Calculated properties

Tl2SrPbBr6 (R3) was studied in HSEsol (remark: doubtful: it includes the strain energy of another functional's geometry), where its ΔH_mix relative to TlPbBr3 (R3c) and TlSrBr3 (R3c) equals 4.273 meV per atom.